According to r2SCAN+rVV10, a loss peak (mostly the O-H stretch of OH bonded to Hf and Si) in the infrared difference spectrum (after less before, reacting groups only, field normal to the surface, 20 cm-1 line width) of the step Hf-O-H* + ZnEt2 → Hf-O-ZnEt* + C2H6 (earlier: HfCl4 binds at O-H and loses Cl as HCl, then H2O replaces the grafted group's Cl with OH, releasing HCl (three times)) on hydroxylated (101) face of α-cristobalite SiO$_{2}$ with 4.9 OH nm⁻² present as single silanols (1.6 nm² cell) (remark: not checked against measurements; the product may have lower forms) has an infrared intensity lost (per cell, as that of one line of the same height) of 14 km/mol.